Simulation summary

Within PBEsol ΔSCF on r2SCAN+rVV10 geometries, a surface Ti atom (bonded to 6 O, and to O of the adsorbate; 1.4 Å below the adsorbate-free surface's top heavy atom) beside adsorbed atomic O on clean anatase-TiO2(101) slab (adsorbed at a surface density of 0.86 × 10¹⁴ per cm²) (remark: its calibration, in a metal, may not carry over; less sure for a transition metal in a compound) is found to have a Ti 2p3/2 binding energy (referenced to the vacuum level of the adsorbate-free surface, calibrated to one measured line) of 463.19 eV.

Within r2SCAN ΔSCF on r2SCAN+rVV10 geometries, a Ti atom (in I3Ti; bonded to 3 I, and to Cl of the surface) of reacted TiI4 (split into ClI3Ti (with Cl from the slab, with no bond to the surface) and I (on Si)) on Cl-terminated Si(100)-(2×1) (one Cl per dimer atom) (adsorbed at a surface density of 0.85 × 10¹⁴ per cm²) (remark: its lab check passed, but had no case like this; its calibration, in a metal, may not carry over; other products may be lower; less sure, as electrons probably drifted into a level that the hole pulls down; less sure for a transition metal in a compound) is found to have a Ti 2p3/2 binding energy (referenced to the vacuum level of the adsorbate-free surface, calibrated to one measured line) of 462.49 eV.

A surface Ti atom (bonded to 9 Ti, and to O of the adsorbate; level with the adsorbate-free surface's top heavy atom; one of 2 alike) beside the adsorbed product of the step H2O → OH* + H* (H2O dissociates at a bond to H) on bare Ti(0001) (coverage 0.84 per nm²) was studied in RPBE ΔSCF on r2SCAN+rVV10 geometries (remark: its lab check passed, but had no case like this; the product may have lower forms), where its BE(Ti 2p3/2) relative to the Fermi edge with single-line experimental calibration equals 453.82 eV and its Ti 2p3/2 core-level shift with respect to the substrate line equals 0.08 eV.

Within PBEsol ΔSCF on r2SCAN+rVV10 geometries, a surface Ti atom (bonded to 8 Si, and to N of the adsorbate; 0.1 Å above the adsorbate-free surface's top heavy atom) beside reacted HfCp(NMe2)3 (split into C6H18HfN3 (on Si and Ti) and C5H5 (on Ti)) on pristine C54 TiSi2(001) (adsorbed at a surface density of 0.64 × 10¹⁴ per cm²) (remark: its lab check passed, but had no case like this; the thin slab distorts; the surface is metastable, as it has a lower form; its calibration, in a metal, may not carry over; other products may be lower) is found to have a BE(Ti 2p3/2) relative to the Fermi edge with single-line experimental calibration of 453.92 eV.